Computed values

compound  space group  system  experiment  theory  result
Zr4SiGe3  Pmm2  -  -  DFT (PBEsol)  near-Fermi-level density of states (DOS, window half-width ≈ 0.2 eV) 0.360 states/eV per atom
In2BSb3  Imm2  ε_[001] = -2.4%, uniaxial  -  PBE+D3(BJ)  near-Fermi-level density of states (DOS, window half-width ≈ 0.2 eV) 0.084 states/eV per atom; E_strain 2.830 meV per atom; σ (uniaxial, tension positive) -1.308 GPa
HfWO4  Cmmm  -3% uniaxial strain along [001], other dimensions held  -  DFT (PBE)  near-Fermi-level density of states (DOS, window half-width ≈ 0.2 eV) 0.662 states/eV per atom; E_strain 11.79 meV per atom; σ (uniaxial, tension positive) -10.45 GPa
VTi3Si2Ge2  Pm  -2.4% biaxial strain in the (010) plane  -  vdW-DF-cx  near-Fermi-level density of states (DOS, window half-width ≈ 0.2 eV) 0.529 states/eV per atom; E_strain 13.86 meV per atom; ⟨σ∥⟩ (tension positive) -6.439 GPa
TaNbTe4  P-6m2  -  -  MS2  near-Fermi-level density of states (DOS, window half-width ≈ 0.2 eV) 0.951 states/eV per atom
Cu4RbS3  P4/mmm  -  -  TPSS  near-Fermi-level density of states (DOS, window half-width ≈ 0.2 eV) 0.488 states/eV per atom
InPdAu2  P4/mmm  (001) plane strained biaxially by -2%  -  DFT-LDA  near-Fermi-level density of states (DOS, window half-width ≈ 0.2 eV) 0.401 states/eV per atom; avg. Fermi velocity vF 7.442 10⁵ m/s; E_strain 2.915 meV per atom; ⟨σ∥⟩ (tension positive) -1.173 GPa
Ni  -  -  shear modulus = 75 GPa (fcc), Young's modulus = 210 GPa (fcc), C11 = 246.5 GPa (fcc)  r2SCAN meta-GGA  near-Fermi-level density of states (DOS, window half-width ≈ 0.2 eV) 1.285 states/eV per atom; avg. Fermi velocity vF 3.426 10⁵ m/s; spin polarisation of the electronic states near the Fermi level -77.57 %; Hill shear modulus 107.0 GPa; Young's modulus (Voigt–Reuss–Hill average) 277.3 GPa; elastic modulus C11 315.9 GPa